DFT results

- Au-In-Sn compound Au$_{3}$In$_{3}$Sn$_{2}$ in Pmm2, (110) slab, 7.1 Å thick layer: DFT (PBEsol) surface formation energy 0.55 J/m2
- Be4FeSi in F-43m, Re substituting for Fe, 1 in 8: PET-OMat-S (machine-learned potential) ΔE$_{sub}$ 0.46 eV
- Hf2PtS3Se3, Bi substituting for Se (site 1 of 3) in a sheet, 1 in 9: r2SCAN meta-GGA (remark: doubtful) E$_{vac}$ − E$_{CBM}$ 4.88 eV
- Cd4HgS4Te in Cm, (010) surface, 8.4 Å film: HISS calculated VBM–CBM gap 2.63 eV